Simulation summary

Formula & System & Functional & Remark & Fermi contact term a_iso for ⁶⁷Zn [MHz] & Smallest-magnitude principal value of the ⁶⁷Zn hyperfine tensor [MHz] & ⁶⁷Zn hyperfine coupling A_yy (intermediate-magnitude principal value) [MHz] & ⁶⁷Zn hyperfine coupling A_zz (largest-magnitude principal value) [MHz] \\
\hline
InGaZnO4 (amorphous, low density, 5.24 g/cm³) & Zn atom (neighbours O at 1.93, 2.06, 2.18 and 2.30 Å; H at 1.78 Å; nearest metal Zn at 2.82 Å; 1.78 Å from the defect) at an O vacancy holding one H (charge 0; as H on metal; the missing O was bonded to 1 Ga and 2 Zn; nearest metals Ga at 1.8 Å, Zn at 1.9 Å, Zn at 2.1 Å, Zn at 2.8 Å and Zn at 3.8 Å) & HSE06 on r²SCAN geometries & not checked against measurements; a learned potential made the glass; it may ionize in a larger cell; the isotropic part lacks core polarization; this form is never the stable one in HSE06 & 53.2 & 50.7 & 51.0 & 57.8 \\
amorphous Ga-Zn-O with Ga:Zn = 1:2 & Zn atom (neighbours O at 1.96, 1.98, 1.99 and 2.20 Å; nearest metal Zn at 2.87 Å; 1.9 Å from the defect) at an O vacancy (charge +1; the missing O was bonded to 1 Ga and 2 Zn; nearest metals Ga at 1.7 Å, Zn at 1.9 Å, Zn at 2.3 Å, Ga at 3.0 Å and Ga at 3.5 Å) & DFT-r2SCAN & not checked against measurements; a learned potential made the glass; the isotropic part lacks core polarization; this form is never the stable one in HSE06 & 90.0 & 82.0 & 86.0 & 101 \\